Simulation summary

Calculations on the reaction O-H* + SiH2Cl2 → O-SiH2Cl* + HCl (first ligand exchange) on OH/H-terminated Si(100)-(2×1) (one of each per dimer, all OH on the same side of the dimer row) (simulation box cross-sectional area: 1.18 nm2) with transition-state theory on rev-vdW-DF2//r²SCAN+rVV10 (remark: r2SCAN+rVV10 missed its lab check on barriers) yield a log10 of the number of barrier crossings per second per free site from the gas at 1 Torr and 100 °C of -0.1, a log10 of the number of barrier crossings per second per free site from the gas at 1 Torr and 200 °C of 0.0, a log10 of the number of barrier crossings per second per free site from the gas at 1 Torr and 300 °C of 0.0, a log10 of the number of barrier crossings per second per free site from the gas at 1 Torr and 400 °C of 0.1, a lg(k/s⁻¹) for passage over the barrier from the adsorbed state at 100 °C of 5.9 and a lg(k/s⁻¹) for passage over the barrier from the adsorbed state at 200 °C of 7.2.
Calculations on the reaction SiH2Cl2(g) → SiHCl2* + H* (dissociative adsorption; SiHCl2 goes to the Si atom and H to the Ge atom) at the two atoms of one dimer (bare Si and bare Ge) on clean Si0.5Ge0.5(001)-2×1, strained to the lattice of Si (−2.0%) (2.36 nm² cell) with transition-state theory on rev-vdW-DF2//r²SCAN+rVV10 (remark: r2SCAN+rVV10 missed its lab check on barriers; one random arrangement of the alloy) yield a log10 of the number of barrier crossings per second per free site from the gas at 1 Torr, 400 °C of 0.2, a log10 of the number of barrier crossings per second per free site from the gas at 1 Torr, 600 °C of 0.5, a log10 of the number of barrier crossings per second per free site from the gas at 1 Torr, 800 °C of 0.7, a log10 of the number of barrier crossings per second per free site from the gas at 1 Torr, 1000 °C of 0.9, a common logarithm of the rate constant in s⁻¹ for the adsorbed reactant to cross the barrier at 400 °C of 8.3 and a common logarithm of the rate constant in s⁻¹ for the adsorbed reactant to cross the barrier at 600 °C of 9.2.
With transition-state theory on rev-vdW-DF2//r²SCAN+rVV10, we obtain for the etch step (*O)3Si(OH) + HF(g) → (*O)3SiF + H2O(g) (HF replacing OH) on amorphous SiO₂ with an OH coverage of 4.1 nm⁻² (Si site with initial Si–O bond lengths of 1.60, 1.63, 1.64 and 1.64 Å, cell area 1.45 nm²) (remark: r2SCAN+rVV10 missed its lab check on barriers; one patch of a glass that a learned potential made; one site of one small amorphous model; the surface is metastable, as it has a lower form) a common logarithm of the reaction frequency per free site in s⁻¹ at 25 °C, gas supplied at 1 Torr of -9.2, a common logarithm of the reaction frequency per free site in s⁻¹ at 250 °C, gas supplied at 1 Torr of -4.2, a common logarithm of the reaction frequency per free site in s⁻¹ at 600 °C, gas supplied at 1 Torr of -1.5, a lg(k/s⁻¹) at 25 °C, reactant already adsorbed of -7.0, a lg(k/s⁻¹) at 250 °C, reactant already adsorbed of 1.3 and a lg(k/s⁻¹) at 600 °C, reactant already adsorbed of 5.7.